DFT results

Compound	Symmetry	Theory	Remark	Mixing enthalpy with respect to R3m AlGaSSe2 and R3m AlGaTeSe2 [meV/atom]
monoclinic ordered AlGaTe0.5S0.5Se2	No. 6	r2SCAN+rVV10	doubtful: it includes the strain energy of another functional's geometry	14.16